Computed values

Compound, Symmetry, Case, Functional, Remark, Result
HfZrO4, P21, "W on Zr's site, an ordered alloy, with the pure elements as reservoirs", hybrid DFT (HSE06), a hybrid suits this metal reservoir poorly; not checked against measurements, formation energy with Fermi level in mid gap 5.38 eV; most stable charge with Fermi level in mid gap 2 e; formation energy with Fermi level at valence band top (charge +2) -0.37 eV; formation energy with Fermi level at valence band top (charge +1) 2.69 eV; formation energy with Fermi level at valence band top (charge 0) 6.13 eV; formation energy with Fermi level at valence band top (charge -1) 10.87 eV
reaction Rh(cyclo[CH2CHCHCHCHCH])(EtCp)* → Rh(EtCp)* + cyclo[CH2CHCHCHCHCH]* on Rh(111), -, -, rev-vdW-DF2, this method puts whole depositions too far uphill, reaction energy (each species adsorbed separately) -0.46 eV
Zr-doped zinc-blende GaN (6.25% of cation sites) with 2.08% compensating cation vacancies, -, "fully relaxed, single Ga44Zr3N48 SQS", r2SCAN+rVV10, -, effective coordination number of Ga 4.0; mean bond length of Ga 1.947 Å; effective coordination number of Zr 3.9; mean bond length of Zr 2.051 Å; effective coordination number of N 3.9; mean bond length of N 1.952 Å
amorphous Si4O5N2, -, "one NH3 molecule, at one cell's bottleneck, in a ring of 7 Si, 3 N and 4 O atoms, centred 2.03 Å from the nearest atom of the undisturbed glass, closest contact H to O 1.94 Å", r2SCAN+rVV10, a learned potential made the glass; a lower path may be missing, length of the hop over the barrier 1.3 Å; largest net move of an atom of the glass in the hop over the barrier 0.8 Å; barrier of that single hop from its shallower side (at coarser settings) 0.61 eV; barrier of that single hop from its deeper side (at coarser settings) 1.15 eV
bare wurtzite ZnO(10-10), -, "etch step *Zn + *OH + HF(g) → *Zn-F + H2O(g) (HF turning OH into H2O; once the site has reacted with 1 HF), 1.34 nm² cell", HSE06-D3(BJ)//r2SCAN+rVV10, -, "calculated gap of the thin slab with its surface states (before the step) 2.53 eV; highest occupied level of the slab (before the step, relative to vacuum) -6.99 eV; lowest unoccupied level of the slab (before the step, relative to vacuum) -4.47 eV; calculated gap of the thin slab with its surface states (after the step, with any gaseous product gone) 2.53 eV; highest occupied level of the slab (after the step, with any gaseous product gone, relative to vacuum) -7.00 eV; lowest unoccupied level of the slab (after the step, with any gaseous product gone, relative to vacuum) -4.47 eV"
gas-phase dissociative electron attachment e⁻ + InH2(OiPr) → InH(OiPr) + H⁻, -, -, ωB97M-V//ωB97X-D3(BJ), not checked against measurements, thermochemical threshold energy at 0 K 2.20 eV
gaseous Mo(cod)(CO), -, "name: carbonyl(1,5-cyclooctadiene)molybdenum", binary-encounter-Bethe (BEB) theory on Hartree-Fock orbitals with an ωB97M-V threshold, not checked against measurements; Hartree-Fock's electronic state may differ from DFT's, "electron-impact ionization rate coefficient (Maxwellian electrons, kT = 2 eV) 2.3e-15 m³/s; electron-impact ionization rate coefficient (Maxwellian electrons, kT = 3 eV) 1.1e-14 m³/s; electron-impact ionization rate coefficient (Maxwellian electrons, kT = 5 eV) 5.2e-14 m³/s; electron-impact ionization rate coefficient (Maxwellian electrons, kT = 10 eV) 2.2e-13 m³/s"
surface step NH3* + Cl* → NH2* + HCl* on the (110) face of molybdenum, -, -, harmonic transition-state theory on rev-vdW-DF2, "this method missed its lab check on barriers; probably too high; only an estimate, as no saddle converged", "log10 of the forward rate constant in s⁻¹ (200 °C, per site at unit coverages) -4.1; log10 of the forward rate constant in s⁻¹ (300 °C, per site at unit coverages) -1.0; log10 of the forward rate constant in s⁻¹ (400 °C, per site at unit coverages) 1.2; log10 of the backward rate constant in s⁻¹ (300 °C, per site at unit coverages) 11.7"
monolayer MoTe2, -, -, r2SCAN+rVV10, "a thin slab's edges, which may be those of its other face", valence band maximum relative to the vacuum level -5.07 eV; conduction band minimum relative to the vacuum level -3.90 eV
β-Si3N4, P63/m, "P on Si's site next to a vacancy of N, charge -3, spin 1/2, on the N site with 3 Si at a mean 1.74 Å, about Cs symmetry, nucleus: Si with 4 N at 1.72 to 1.74 Å, 4.52 Å from the atom with the most spin, mean of 2 alike", hybrid DFT (HSE06), its atoms moved far from the named sites, net spin on the atom (in its Voronoi cell) 0.005 electrons; net s spin on the atom (in its PAW sphere) 0.002 electrons; net p spin on the atom (in its PAW sphere) 0.003 electrons; net d spin on the atom (in its PAW sphere) 0.001 electrons
a parallel bilayer of ZrSe2 in AbC CaB stacking, -, "sites lettered from the bottom, anions in capitals", HSE06-D3(BJ) on r2SCAN+rVV10 geometries, "not checked against measurements; sensitive to the layer spacing, which this method didn't relax", energy relative to AbC AbC stacking 142.04 meV per unit cell
natively oxidised molybdenum (modelled by amorphous MoO3 with 4.1 OH per square nanometre) against amorphous SiO2 with 4.1 OH per square nanometre, -, "initial uptake of methoxo(methyl)bis(methylcyclopentadienyl)hafnium with no inhibitor, precursor pressure of 10 Pa", transition-state theory on HSE06-D3(BJ)//r2SCAN+rVV10 (no better than guessing on published processes), "r2SCAN+rVV10 missed its lab check on sticking probabilities; first steps on ideal surfaces, not a film's selectivity; one patch of a glass that a learned potential made; the reference surface relaxed to a lower form; the slab has a lower form; this approach missed its lab check on selectivity; uptake on oxidised Mo is rough", log10 of the uptake rate on oxidised Mo over that on SiO2 (150 °C) -0.1; log10 of the uptake rate on oxidised Mo over that on SiO2 (250 °C) -0.7; log10 of the uptake rate on oxidised Mo over that on SiO2 (350 °C) -0.8
isolated Mo adatom on Cu(100) with 25% Pt in the top layer, -, -, RPBE, not checked against measurements; functionals disagree on its spin; the added element's arrangement is assumed, hopping diffusion barrier in the easiest direction 0.629 eV; barrier for exchange with a surface atom 0.590 eV
BuOH adsorbed on bare β-Mo2N(001), -, "molecular adsorption, coverage 0.69 nm⁻²", r2SCAN+rVV10, "the surface is metastable, as it has a lower form", net Bader charge on the adsorbate -0.05 e; work function change on adsorption -0.68 eV
gas-phase ligand-exchange reaction WCl6 + Al(C2H5)3 → W(C2H5)Cl5 + Al(C2H5)2Cl, -, -, ωB97X-D3(BJ), -, W-Cl distance (reacting bond in the first reactant) 2.27 Å; W-Cl Mayer bond order (reacting bond in the first reactant) 1.17; Hirshfeld charge on the W in the first reactant 0.57 e; Al-C distance (reacting bond in the second reactant) 1.96 Å; Al-C Mayer bond order (reacting bond in the second reactant) 1.03; Hirshfeld charge on the Al in the second reactant 0.57 e
4H-SiC (P63mc) with Sn on 2.08% of the Si sites (1.0×10²¹ cm⁻³), -, "periodic array of neutral dopants, site beside 4 C (hexagonal), at the undoped r2SCAN lattice, a competing form, moved to the site beside 4 C (quasi-cubic), site symmetry 3m", DFT (r2SCAN), not checked against measurements, energy relative to the preferred form with site symmetry 3m 0.05 eV; mean nearest-neighbor distance of Sn 2.087 Å; shortest nearest-neighbor distance of Sn 2.087 Å; longest nearest-neighbor distance of Sn 2.088 Å; displacement of Sn from the lattice site 0.01 Å
amorphous-phase InGaZnO4, -, "Ga atom (bonded to 5 O; to 4 O without the defect; 2.82 Å from the defect) at an O vacancy holding two H (charge +2; as one H on metal and a hydroxyl; the missing O was bonded to 2 In, 1 Ga and 1 Zn; nearest metals Ga at 2.0 Å, In at 2.2 Å, Zn at 2.5 Å, In at 2.5 Å and Zn at 3.2 Å)", DFT (r2SCAN), "not checked against measurements; a learned potential made the glass; without the cell's charged background, about 0.2 eV higher per unit of positive charge; with the core hole its sign may differ", initial-state Ga 1s binding-energy shift (relative to its element's mean in the defect-free film) -0.20 eV; initial-state Ga 1s binding-energy shift (relative to the same atom without the defect) 0.22 eV
"breaking of the Ga-N bond in a cluster model of GaN, Ga(OH)2(H2O)-NHGa(OH)2(H2O), on reaction with OH⁻ in the aqueous phase", -, "3 additional explicit water molecules, 1 M etchant, hydrolysis", PBE0-D3(BJ)/SMD//B3LYP-D4, "this method missed its lab check; the metal has fewer neighbors than in many solids, so may react far more easily than its film; the metal may hold too few waters; ωB97M-V's barriers on metals are below measured ones; forms with a further bridge, which can be much lower, were left out", "Gibbs energy barrier at 25 °C (largest rise from the reactants or any minimum reached first) 65.5 kJ/mol; log10 of the Eyring rate per bond in s⁻¹ (25 °C, 1 mol/L of etchant) 1.3"
gas-phase reaction Mo(CO)2(PF3)⁻ → Mo(CO)2 + PF3⁻, -, -, ωB97M-V//ωB97X-D3(BJ), not checked against measurements; a ground state's spin is unsure, dissociation energy at 0 K 3.95 eV
non-crystalline SiO2 with 4.1 surface OH groups per square nanometer, -, "reaction O-H* + RuCp2 → O-Ru(C5H5)* + CpH (RuCp2 = bis(cyclopentadienyl)ruthenium) at a full inhibitor layer of trimethoxy(propyl)silane (bound by Si(nPr)(OMe)3 + H* → SiC5H13O2* + CH4O; 2.8 per nm²), at a gas pressure of 10 Pa, in a 1.45 nm² simulation cell", transition-state theory on ωB97M-V//r2SCAN+rVV10, "not checked against measurements; from a constrained structure, not a true saddle; one patch of a glass that a learned potential made; the final products' energy is unknown; the slab has a lower form; with estimated vibrations", "log10 of the net rate per site in s⁻¹, ignoring competing reactions (150 °C) -60.9; log10 of the net rate per site in s⁻¹, ignoring competing reactions (250 °C) -49.4; log10 of the net rate per site in s⁻¹, ignoring competing reactions (350 °C) -41.6"
amorphous oxide of In and Zn in the atomic ratio 1:3, -, "Zn atom (neighbours O at 1.92, 1.95 and 1.99 Å; H at 1.61 Å; nearest metal Zn at 2.50 Å; 1.61 Å from the defect) at an O vacancy holding one H (charge +1; as H on metal; the missing O was bonded to 1 In and 3 Zn; nearest metals Zn at 1.7 Å, In at 2.1 Å, Zn at 2.2 Å, Zn at 2.5 Å and Zn at 3.1 Å)", DFT (r2SCAN), "not checked against measurements; a learned potential made the glass; without the cell's charged background, about 0.2 eV higher per unit of positive charge; with the core hole its sign may differ", initial-state Zn 1s binding-energy shift (relative to its element's mean in the defect-free film) 0.72 eV; initial-state Zn 1s binding-energy shift (relative to the same atom without the defect) 0.44 eV
wurtzite AlN with 4.17% Mg and 4.17% Zr on the cation sublattice, -, "fully relaxed, single Al44Mg2Zr2N48 SQS", DFT (LDA), the same calculation in r2SCAN+rVV10 missed its lab check, electromechanical coupling kt² 10.5 %
clean (0001) facet of Ru, -, "reaction SiH3(NiPr2) → SiH2(NiPr2)* + H* (SiH3(NiPr2) = (diisopropylamino)silane) at a full inhibitor layer of butanethiol (bound by BuSH → C4H9S* + ½ H2; 5.7 per nm²), less one molecule per cell,, 1.57 nm² supercell", optB88-vdW//r2SCAN+rVV10, not checked against measurements; other bonds change too, reaction energy (from the separated reactants to the adsorbed products) -0.86 eV
SiH2(NHtBu)2 adsorbed on bare Ir(111), -, "coverage 0.63 per nm², reacted: split into SiC8H20N2 (on Ir) and 2 × H (on Ir), 2 Si-H bonds opened", vdW-DF2, the same calculation in r2SCAN+rVV10 missed its lab check; other products may be lower, reactive adsorption energy from the gas (negative if exothermic) -2.45 eV
single gas-phase pair of neutral Cd and W atoms, -, "most stable electronic state found, E = 0 for the dissociated atoms", scalar-relativistic ωB97M-V, not checked against measurements, interaction energy (0.9 Å apart) 423.8 eV; interaction energy (1 Å apart) 263.2 eV
organosilicate glass (SiCOH) with CH2 as a quarter of its bridges (modelled as Si32C16O48H32), -, "reaction Si-O + HF → Si-F + H-O of one molecule with one Si-O bond, at one 1.62 Å bond picked as typical, with the attacked Si bonded to 4 O, and the leaving O to 2 Si at an angle of 144° to the bond", r2SCAN on r2SCAN+rVV10 geometries, the same calculation in r2SCAN+rVV10 missed its lab check on reaction energies; the glass is a bond-switching model, "reaction energy (from the free gas and the empty glass, negative if favourable) 0.31 eV"
surface reaction CH2CHC_ads → CHCHC_ads + H_ads on NiSi(010) terminated by both Ni and Si atoms (axis convention b < a < c), -, -, rev-vdW-DF2, not checked against measurements, reaction energy (each species adsorbed separately) 0.17 eV
clean AlN(0001)-(2×2) surface with Al adatoms, -, "reaction H2(g) → H* + H* (dissociative adsorption; H goes to the Al rest atom and H to the Al adatom) at an adatom and the nearest rest atom (bare Al and bare Al), 1.00 nm² supercell", HSE06-D3(BJ)//r2SCAN+rVV10, "its k-points omit Γ, so the gap may be too wide", "calculated gap of the thin slab with its surface states (before the step) 1.88 eV; highest occupied level of the slab (before the step, relative to vacuum) -4.66 eV; lowest unoccupied level of the slab (before the step, relative to vacuum) -2.78 eV; calculated gap of the thin slab with its surface states (at the transition state) 1.78 eV; calculated gap of the thin slab with its surface states (with the products adsorbed) 1.62 eV"
C11b-MoSi2 (314) twin, -, -, DFT (r2SCAN), not checked against measurements, grain boundary energy 2.062 J/m²; excess volume per area 0.15 Å
"bare Si(100), with buckled dimers (p(2×2))", -, "reacted HCOOH (split into CHO2 (on Si) and H (on Si)), coverage 0.85 per nm²", r2SCAN on r2SCAN+rVV10 geometries, other products may be lower, shift of the vacuum level by the adsorbate (relative to the adsorbate-free surface) -0.20 eV
P63mc ZnO containing 1.2×10²¹ cm⁻³ of Al_Zn substitutional defects (2.78% of Zn sites), -, "periodic dopants in charge state q = 0, undoped lattice parameters from r2SCAN, w/o SOC", TASK on r2SCAN geometries, the same calculation in HSE06 missed its lab check, optical effective mass along c (undoped host with as many electrons in rigid bands) 0.447 m_e; optical effective mass perpendicular to c (undoped host with as many electrons in rigid bands) 0.467 m_e
beta-Ga2O3, -, "V_Ga-V_O, charge 0, spin 1/2, on the Ga site with 4 O at a mean 1.84 Å and the O site with 3 Ga at a mean 1.91 Å, about Cs symmetry, nucleus: Ga with 4 O at 1.82 to 1.87 Å, 4.29 Å from the atom with the most spin", hybrid DFT (HSE06), the isotropic part lacks core polarization, principal ⁶⁹Ga hyperfine value (smallest in size) -3.15 MHz; principal ⁶⁹Ga hyperfine value (middle in size) -4.30 MHz; principal ⁶⁹Ga hyperfine value (largest in size) -4.33 MHz